Simulation summary

According to r²SCAN+rVV10, the (102) facet of In2CdSiAs4 in I-42m has a surface energy of 0.73 J/m².
At the r²SCAN level, the (0001) facet of BaGeSi3O9 in P-6c2 (remark: perhaps lowered by a distortion) shows a surface energy of 1.67 J/m².
According to r²SCAN, the (103) facet of Sn2Rh2Ac in P4/nmm has a surface energy of 1.11 J/m².
According to r²SCAN, the (010) facet of Cu2SiSeS2 in Imm2 has a surface energy of 0.38 J/m².
According to r²SCAN, the (010) facet of La2Sr2O5 in Cmce has a surface energy of 0.94 J/m².
According to r²SCAN, the (010) surface of SrRuO3 in Pnma has a surface energy of 1.34 J/m².
According to r²SCAN, the (001) facet of Al3AgAs2Te2 in Cm has a surface energy of 0.43 J/m².
At the r²SCAN level, the (101) facet of InNi2Ti2 in P4_2/mnm (no spin) shows a surface energy of 1.79 J/m².
At the r²SCAN level, the (110) surface of Ni3Cu in Pm-3m shows a surface energy of 2.33 J/m².
According to r²SCAN, the (12-32) facet of TiSc3O6 in R-3 has a surface energy of 1.46 J/m².
According to r²SCAN, the (11-22) facet of Rh6MgP4 in P-6m2 has a surface energy of 1.45 J/m².
According to r²SCAN+rVV10, the (010) surface of Zn3Te2Se in Cc has a surface energy of 0.46 J/m².
At the r²SCAN level, the (001) facet of mullite-type Al5O9B (remark: may be polar) shows a surface energy of 1.35 J/m².
According to r²SCAN, the (211) facet of Co4VTa in F-43m has a surface energy of 2.84 J/m².
According to r²SCAN, the (10-12) surface of Mg2ZnO3 in P-3m1 has a surface energy of 1.00 J/m².
According to r²SCAN+rVV10, the (100) surface of beta-SeO2 in Pmc21 (remark: may be polar) has a surface energy of 1.48 J/m².
At the r²SCAN level, the (01-12) facet of Co9Lu2Ca in R-3m shows a surface energy of 1.84 J/m².
At the r²SCAN+rVV10 level, the (11-2) facet of InCd2AgSe4 in Cm shows a surface energy of 0.48 J/m².
At the r²SCAN+rVV10 level, the (211) facet of InAs2Te in P4/mmm (remark: perhaps lowered by a distortion) shows a surface energy of 0.17 J/m².
According to GGA-PBEsol, the (001) facet of CrNb4Si3 in I4/mcm (no spin) has a surface energy of 2.59 J/m².
According to r²SCAN, the (110) facet of InPbLiO4 in Imma has a surface energy of 0.85 J/m².
At the r²SCAN level, the (001) facet of Hf2SiAs3 in P-4m2 shows a surface energy of 0.86 J/m².
According to r²SCAN, the (201) facet of InCo2Nd2 in P4/mbm has a surface energy of 1.07 J/m².
According to r²SCAN, the (11-1) surface of wolframite-type GaTaO4 in P2/c has a surface energy of 1.04 J/m².
According to r²SCAN, the (11-20) facet of ferroelectric lithium tantalate (remark: perhaps lowered by a distortion) has a surface energy of 1.44 J/m².
At the r²SCAN level, the (21-31) facet of MgSr3Si8 in R32 shows a surface energy of 0.68 J/m².
According to r²SCAN, the (001) facet of AlHf3C in Cmcm has a surface energy of 2.14 J/m².
At the r²SCAN level, the (210) surface of LiPd6In8 in Pm-3m shows a surface energy of 0.94 J/m².
According to r²SCAN, the (20-21) facet of WC-type molybdenum monocarbide has a surface energy of 3.42 J/m².
At the GGA-PBEsol level, the (100) surface of Ni2GaS3 in Cc (no spin) shows a surface energy of 0.47 J/m².
According to r²SCAN, the (01-18) facet of VNb2C2 in R3m has a surface energy of 2.27 J/m².
According to r²SCAN, the (001) facet of InSeO4H in P-1 has a surface energy of 0.30 J/m².